Computed values

compound, symmetry, case, theory, remark, result, measured
K2V2HCl5, No. 38, -, r²SCAN+U+rVV10, -, calculated minimum direct band gap 3.32 eV, -
CsZnNiF6, No. 74, -, r2SCAN, -, calculated minimum direct band gap 0.79 eV, -
Ti2SeS3, No. 6, -, HSE06, -, calculated minimum direct band gap 0.48 eV, -
LiMnIO6, No. 149, -, r2SCAN, -, calculated minimum direct band gap 2.63 eV, -
LiLuW2O8, No. 13, -, HSE06, -, calculated minimum direct band gap 5.32 eV; calculated density 7.81 g/cm3; formation energy ΔE_cp relative to the most competing phases 26 meV per atom, -
Ba2CuTaO6, Fm-3m, -, HSE06, -, calculated minimum direct band gap 2.09 eV, -
CsNdTa2O7, No. 123, -, HSE06, 4f levels left out, calculated minimum direct band gap 4.03 eV, -
Cs2K2OI2, No. 139, -, HSE06, -, calculated minimum direct band gap 2.73 eV, -
Cs2Ba2Sr2W2O11, No. 1, -, PBEsol, -, calculated minimum direct band gap 2.89 eV, -
BaMg(BO3)F, No. 188, -, HSE06, -, calculated minimum direct band gap 6.11 eV; calculated density 4.20 g/cm3; formation energy ΔE_cp relative to the most competing phases 2 meV per atom, -
LiSiP, Imm2, -, HSEsol, -, calculated minimum direct band gap 0.66 eV; calculated density 2.09 g/cm3, -
TlTaCl6, No. 216, spin-restricted, r2SCAN, -, calculated minimum direct band gap 2.97 eV, -
Ac2InSe4Br, No. 55, -, HSE06, -, calculated minimum direct band gap 1.62 eV, -
IrF5, No. 15, -, r2SCAN, -, calculated minimum direct band gap 0.45 eV, -
BaMg2P2, No. 139, -, LAK, -, calculated minimum direct band gap 1.79 eV, -
delafossite AgLuO2, -, -, HSE06, -, calculated minimum direct band gap 4.38 eV, -
LiTaMoO6, No. 113, -, r2SCAN, -, calculated minimum direct band gap 2.83 eV, -
Ca2IrH5, No. 129, -, PBE, -, calculated minimum direct band gap 0.77 eV, -
SrAgP, No. 194, -, HSE06, -, calculated minimum direct band gap 0.90 eV, -
Lu3Cu3Sb4, No. 220, -, HSE06, -, calculated minimum direct band gap 0.83 eV, -
K3Pd(CN)3, P-62m, -, HSE06, -, calculated minimum direct band gap 2.92 eV, -
Lu3Ag3Sn2Se8, No. 166, -, HSE06, -, calculated minimum direct band gap 0.78 eV, -
CH5PO, No. 12, -, HSE06+D3, -, calculated minimum direct band gap 3.87 eV; calculated density 1.32 g/cm3, -
BaNi(CO3)2, R-3, -, r2SCAN, -, calculated minimum direct band gap 2.94 eV, -
TlSbSe2, No. 2, -, r2SCAN, -, calculated minimum direct band gap 1.20 eV, "TlSbSe2 (monoclinic, P21): band gap = 0.82 eV (single crystal)"
SnGeS2, No. 160, -, HSE06, -, calculated minimum direct band gap 0.32 eV, -
Mn2VO5, No. 2, -, r²SCAN+U, -, calculated minimum direct band gap 0.60 eV, -
RbInSn2Se6, No. 193, -, HSE06, -, calculated minimum direct band gap 1.95 eV, -
chalcopyrite CdGeP2, No. 122, -, HSEsol, -, calculated minimum direct band gap 1.77 eV; calculated density 4.69 g/cm3; formation energy ΔE_cp relative to the most competing phases -16 meV per atom, "band gap = 1.8 eV, density = 4.48 g/cm³ (chalcopyrite)"
KCoO2, No. 122, -, r2SCAN, -, calculated minimum direct band gap 0.19 eV, -
K2NaCoI6, No. 225, spin-restricted, r2SCAN, -, calculated minimum direct band gap 0.53 eV, -
BaFe2S3, Cmcm, -, HSE06, -, calculated minimum direct band gap 2.14 eV, -